Crystal	Symmetry	Case	Theory	Remark	Result
orthorhombic NiGe	Pnma	interstitial H	r2SCAN	-	binding energy of one added H atom -0.96 eV; volume that one added H atom takes up 3.3 Å³; change of the cell's net moment with one H atom added 0.00 μB
Co$_{2}$GaAl	Fm$\bar{3}$m, No. 225	H interstitial	r2SCAN	in a cell of 16 atoms	binding energy of one added H atom -0.96 eV; volume that one added H atom takes up 3.7 Å³
CoCuAl$_{2}$	P4/mmm, No. 123	H interstitial	r2SCAN	in a cell of 32 atoms	binding energy of one added H atom -0.76 eV; volume that one added H atom takes up 2.5 Å³
Mn$_{6}$Fe$_{4}$Ge$_{5}$Si	Amm2, No. 38	H interstitial	r2SCAN	-	binding energy of one added H atom -0.11 eV; volume that one added H atom takes up -0.9 Å³; change of the cell's net moment with one H atom added -1.07 μB; net moment lost on adding one H atom 1.07 μB
GaAl$_{2}$As$_{3}$	Cmc2$_{1}$, No. 36	H interstitial	r2SCAN+rVV10	-	binding energy of one added H atom -1.76 eV; volume that one added H atom takes up 12.4 Å³; change of the cell's net moment with one H atom added 0.68 μB
PdSn$_{2}$	Cmce, No. 64	H interstitial	r2SCAN	-	binding energy of one added H atom -0.83 eV; volume that one added H atom takes up 10.0 Å³; change of the cell's net moment with one H atom added 0.00 μB
Na$_{9}$CaZr$_{24}$N$_{36}$	P2, No. 3	H interstitial	r2SCAN	-	binding energy of one added H atom 1.87 eV; volume that one added H atom takes up -0.6 Å³; change of the cell's net moment with one H atom added 0.00 μB
Ni6OsZn	Fm-3m	interstitial H	r2SCAN	-	binding energy of one added H atom -0.07 eV; volume that one added H atom takes up 1.7 Å³; change of the cell's net moment with one H atom added -1.03 μB; net moment lost on adding one H atom 1.03 μB
TiV$_{7}$C$_{8}$	Fm$\bar{3}$m, No. 225	H interstitial	r2SCAN	-	binding energy of one added H atom -1.57 eV; volume that one added H atom takes up 3.6 Å³; change of the cell's net moment with one H atom added 0.00 μB
Cs$_{2}$NaFe$_{2}$Co$_{10}$As$_{36}$	P$\bar{3}$, No. 147	H interstitial	r2SCAN	-	binding energy of one added H atom -1.07 eV; volume that one added H atom takes up 5.6 Å³; change of the cell's net moment with one H atom added 1.19 μB
Fe$_{3}$Pd$_{4}$	C2/m, No. 12	H interstitial	r2SCAN	-	binding energy of one added H atom -0.16 eV; volume that one added H atom takes up 2.3 Å³; change of the cell's net moment with one H atom added -0.16 μB; net moment lost on adding one H atom 0.16 μB
Y$_{4}$Bi$_{3}$Sb	Pm$\bar{3}$m, No. 221	H interstitial	r2SCAN+rVV10	-	binding energy of one added H atom -0.90 eV; volume that one added H atom takes up -0.8 Å³; change of the cell's net moment with one H atom added 0.00 μB